According to ωB97M-V/SMD//B3LYP-D4 with no outer waters, [VO3(OH)]²⁻(aq) (tetrahedral, singlet) has a lowest Wiberg bond order from V to oxo of 1.43, a highest Wiberg bond order from V to oxo of 1.46 and a Wiberg bond order from V to hydroxide of 0.64.